Computed values

With r2SCAN+rVV10, we obtain for the reaction Mo(CO)6 → Mo(CO)5* + CO* at a full inhibitor layer of 1,2,4-triazole (bound by triazole → C2H3N3*; 2.7 per nm²) on clean (110) surface of tungsten (in-plane cell area 1.48 nm²) (remark: an unconfirmed saddle) an interatomic distance between the reacting molybdenum and carbon atoms at the transition state of 2.57 Å and an interatomic distance between the reacting carbon and tungsten atoms at the transition state of 2.23 Å.